Within PBEsol, TaSi₂C₃ in I4̄m2 (on the lattice of TiSi2C3) is found to have a DOS near E_F (about ±0.2 eV) of 0.357 states/eV per atom.
Within LDA, B2 TiOs (remark: doubtful) is found to have a mean magnitude of the group velocity on the Fermi surface of 7.279 10⁵ m/s.